Calculated properties

Within rev-vdW-DF2, the reaction SiH3Cl* → SiH2Cl* + H* on Si-terminated MnP-type RhSi(011) (axes b < a < c) precovered with 12.6 Si per nm² (1.58 nm² cell) (remark: this method missed its lab check on clean surfaces' barriers; the search may have missed a lower arrangement of the layer; it binds differently on the clean surface) is found to have a ΔΔE_TS (covered − clean, each vs. gas phase) of 0.47 eV.

Ti substituting for Ru at the Σ9 (221)[1-10] symmetric tilt grain boundary in CsCl-type RuAl (1.25 solute atoms per nm²) was studied in r2SCAN, where its closest Ti-Ru approach equals 2.49 Å, its closest Ti-Al approach equals 2.63 Å, its Bader partial charge on the Ti solute equals 1.27 e and its GB expansion along the plane normal, referenced to the clean GB equals 0.03 Å.